{"formula": "BHOH(ads) → BH(ads) + OH(ads) on W(110)", "xc": "rev-vdW-DF2", "remark": "not checked against measurements", "reaction energy E_rxn, non-interacting separate adsorbates [eV]": -0.10}